First-principles data

V$_{3}$HfS$_{6}$ [P6$_{3}$22] by r2SCAN+U (remark: has imaginary modes; without LO-TO splitting) -> highest phonon wavenumber at q = 0 (without LO–TO splitting) 403 cm-1
Na$_{2}$CsBO$_{3}$ [Pmmn], electrons by HSE06+SOC -> 900 K Seebeck coefficient when doped to 1e+18 carriers per cubic centimeter -529 μV K⁻¹, 900 K Seebeck coefficient when doped to 1e+19 carriers per cubic centimeter -332 μV K⁻¹, 900 K Seebeck coefficient when doped to 1e+20 carriers per cubic centimeter -151 μV K⁻¹
LaSrAsTe [R3m], electrons by HSE06+SOC -> 600 K Seebeck coefficient when doped to 1e+18 carriers per cubic centimeter -576 μV K⁻¹, 600 K Seebeck coefficient when doped to 1e+19 carriers per cubic centimeter -378 μV K⁻¹, 600 K Seebeck coefficient when doped to 1e+20 carriers per cubic centimeter -190 μV K⁻¹, 600 K Seebeck coefficient when doped to 1e+21 carriers per cubic centimeter -57 μV K⁻¹
2H-CoAgO$_{2}$ [P6$_{3}$/mmc] by r2SCAN+U -> electron Fröhlich coupling constant 0.359, stabilisation energy of the electron polaron 18 meV, m*$_{pol}$ (electron) 0.73 m_e, Fröhlich electron-phonon coupling parameter for holes 0.879, binding energy of the hole polaron 45 meV, hole polaron effective mass 3.8 m_e